* Al7BN8 in Cm, point defect Ga_Al, chemically ordered alloy, 4b site, 4 N neighbors, mean bond length 1.90 Å: HSE06 (remark: this charge state isn't settled) distance from the Ga atom to its nearest neighbour, N (charge +2) 1.84 Å, displacement of the Ga atom from the lattice site (charge +2) 0.19 Å, distance from the Ga atom to its nearest neighbour, N (charge 0) 1.90 Å, displacement of the Ga atom from the lattice site (charge 0) 0.01 Å, distance from the Ga atom to its nearest neighbour, N (charge -2) 1.90 Å, displacement of the Ga atom from the lattice site (charge -2) 0.02 Å